## orthorhombic Ta<sub>3</sub>N<sub>5</sub> (No. 63), using the r²SCAN-relaxed structure
B3LYP results
calculated minimum direct band gap: 2.84 eV